Simulation summary

* V<sub>2</sub>Rh<sub>3</sub> in Immm: HSE calculated band-gap energy 0.00 eV
* BaO2 in Cmcm, -3.6% uniaxial strain along [010], other dimensions held: B3LYP calculated direct band gap 4.757 eV
* Gd3GaC in Pm-3m: HSE minimum optical phonon frequency ω<sub>min</sub> at the Γ point (imaginary modes negative) 63.20 cm-1
* NbGeAs in P4/nmm: HSE density of electronic states g(E) within roughly 0.2 eV on either side of the Fermi level 0.202 states/eV per atom